| formula | case | method | remark | log10(k$_{f}$/s⁻¹) with zero-point energy correction at 125 °C | log10(k$_{f}$/s⁻¹) with zero-point energy correction at 400 °C | decadic logarithm of the ZPVE-corrected rate constant of the reverse reaction in s⁻¹ at 125 °C | decadic logarithm of the ZPVE-corrected rate constant of the reverse reaction in s⁻¹ at 400 °C |
|---|---|---|---|---|---|---|---|
| ordinary Ge-O bond near the interface of GeO$_{2}$ with Ge(001) | 1.4 Å into the amorphous GeO2 from interface 1, total charge 0, reaction: among the atoms of Ge-O + H2O, a step that breaks Ge-O and O-H and forms Ge-O and O-H | r2SCAN+rVV10 + transition-state theory with a kT/h prefactor | one path at one site in one model; a more direct path may be much lower; more than one step, with one saddle converged; not checked against measurements | 6.3 | 9.2 | 9.3 | 11.0 |
| an O vacancy near the interface of nitrided SiO2 on the polar faces of 4H-SiC | 2.3 Å into the amorphous SiO2 from interface 1, the Si face, (0001), of 4H-SiC against nitrided SiO2, total charge 0, reaction: among the atoms of Si-Si + HF, a step that breaks Si-Si and F-H and forms Si-H, Si-H and Si-F | HISS + transition-state theory with a kT/h prefactor | one path at one site in one model; a more direct path may be much lower; not checked against measurements | -6.4 | 1.7 | -6.2 | 1.8 |